Computed values

a-InGaZnO4 (cooling rate 270 K/ps), O atom (bonded to 2 In, 1 Ga and 1 Zn; 3.51 Å from the defect) at an O vacancy holding one H (charge +1; as H on metal; the missing O was bonded to 1 In, 1 Ga and 1 Zn; nearest metals Ga at 1.8 Å, Zn at 1.9 Å, In at 2.2 Å, Zn at 3.2 Å and Ga at 3.2 Å) by HSE06 on r²SCAN geometries (remark: such values missed their lab check; a learned potential made the glass) → nuclear quadrupole coupling constant C_Q of ¹⁷O -1.39 MHz